{"formula": "gold (Au)", "sg": "Im-3m, no. 229", "case": "(3 1 1) surface plane, 12.2 Å thin film", "xc": "r²SCAN+SOC", "DOS near EF (about ±0.2 eV) [states/eV per atom]": 0.282}
{"formula": "Pt3Ga", "sg": "I4/mcm", "case": "(101) surface, 6.7 Å film", "xc": "GGA-PBEsol", "DOS near EF (about ±0.2 eV) [states/eV per atom]": 0.869}
{"formula": "(11-20) PtBi2Se surface", "sg": "R-3m, no. 166", "case": "4.0 Å thin film", "xc": "TM", "DOS near EF (about ±0.2 eV) [states/eV per atom]": 0.250}
{"formula": "Co2Pt5Ni3", "sg": "C2/m", "case": "(100) surface, 16.3 Å film", "xc": "SOGGA", "DOS near EF (about ±0.2 eV) [states/eV per atom]": 1.337, "electron spin polarization in an energy window around EF [%]": -59.79, "highest spin magnetic moment among all atomic sites [μ_B]": 2.005}
{"formula": "(0 0 1) Sn2HgBi2 surface", "sg": "P-1, no. 2", "case": "11.5 Å thin film", "xc": "GGA-PBEsol", "DOS near EF (about ±0.2 eV) [states/eV per atom]": 0.575}
{"formula": "Ta5Nb2Ni6", "case": "(10-11) slab, ≈8-Å-thick layer with the outermost Nb substituted by Mo, indices in the ordered crystal's lattice basis", "xc": "HISS", "DOS near EF (about ±0.2 eV) [states/eV per atom]": 0.655}
{"formula": "(0 1 0) Ta3WMo surface", "sg": "C2/m, no. 12", "case": "6.8 Å thin film", "xc": "HSE06", "DOS near EF (about ±0.2 eV) [states/eV per atom]": 0.686}
{"formula": "Sc2SbTe", "sg": "R-3m", "case": "(11-20) surface, 8.2 Å film", "xc": "TASK", "DOS near EF (about ±0.2 eV) [states/eV per atom]": 0.577}